Within r2SCAN meta-GGA, trigonal AcMgIO₆ (P312, No. 149) is found to have an electron eff. mass (ab plane) of 0.63 mₑ and a me*[001] of 0.56 mₑ.
triclinic NaLi₂IrCl₈ (P-1, No. 2) was studied in r2SCAN+rVV10, where its energy above hull (E_hull) equals 81 meV per atom, its cohesive energy equals 3.16 eV/atom, its D_calc equals 3.16 g/cm^3, its formation energy with SOC equals -1.304 eV/atom and its binding energy per atom relative to free atoms (SOC included) equals 3.09 eV/atom.
Within r2SCAN meta-GGA, tetragonal Zr₃Ge₂ (P4/mbm, No. 127) is found to have a CIE 1976 lightness of 75, an a* coordinate in CIELAB color space of -1, a CIELAB yellow-blue coordinate b* of 4 and a CIE 1976 a,b chroma of 4.
orthorhombic Sc₄PtAu₃ (Pmm2, No. 25) was studied in r2SCAN meta-GGA, where its average Bader volume of Sc equals 11.1 Å^3, its average Bader volume of Pt equals 28.1 Å^3 and its average Bader volume of Au equals 28.1 Å^3.
Within r2SCAN+U, rhombohedral TiW(PO₄)₃ (R3c, No. 161) is found to have a phosphorus electric field gradient (Vzz) of -2.19 ×10²¹ V/m² and a ηQ(P) of 0.30.
Within r2SCAN+rVV10, ZnInSb2 (I-42d) is found to have an unscreened Drude plasma energy of 4.35 eV, a lowest volume plasmon energy Ep of 13.44 eV, a solar absorptance of an opaque sample of 57 %, a luminous transmittance T_lum for a 10 nm thin film of 62 %, an energy width ΔE of the hyperbolic window of 0.00 eV and a mean imaginary dielectric constant ε₂ due to interband transitions at wavelengths of 800 to 2500 nm of 7.2.
Within r2SCAN meta-GGA, langasite-type Ba₃Ga₃NbSi₂O₁₄ is found to have a Nb 4d orbital occupancy per atom of 2.5, a band center ε_4d − E_VBM of occupied Nb states of -3.12 eV, a Si 3p orbital occupancy per atom of 0.9, a band center ε_3p − E_VBM of occupied Si states of -3.60 eV, an O 2p orbital occupancy per atom of 5.1 and a band center ε_2p − E_VBM of occupied O states of -1.93 eV.
tetragonal CaScInGa (P4mm, No. 99) was studied in r2SCAN meta-GGA, where its calcium electric field gradient (Vzz) equals -0.61 ×10²¹ V/m², its ηQ(Ca) equals 0.00, its Ca quadrupolar coupling magnitude equals 0.604 MHz, its highest nuclear quadrupole resonance frequency of calcium equals 0.129 MHz, its scandium electric field gradient (Vzz) equals 2.10 ×10²¹ V/m² and its ηQ(Sc) equals 0.00.
Bi2MoO6 (Cmce) was studied in r2SCAN meta-GGA, where its E(VB) − E(VB−1) equals 0.00 eV.
Within r2SCAN meta-GGA, TiNi15Ge4 (P4/mmm) is found to have a smallest nickel–nickel separation d_min of 2.49 Å, a shortest Ni–Ge distance of 2.50 Å and a shortest Ti–Ni distance of 2.51 Å.
Within r2SCAN+rVV10, Rb2MnZrSe4 (Fddd) is found to have a Mn quadrupolar coupling magnitude of 24.9 MHz, a highest nuclear quadrupole resonance frequency of manganese of 7.44 MHz, a zirconium electric field gradient (Vzz) of -4.13 ×10²¹ V/m², a ηQ(Zr) of 0.92, a Zr quadrupolar coupling magnitude of 17.6 MHz and a highest nuclear quadrupole resonance frequency of zirconium of 4.70 MHz.
Within r2SCAN meta-GGA, orthorhombic Mg₈In₂Ga₃ (Cmmm, No. 65) is found to have a formation energy per atom of -0.07 eV/atom.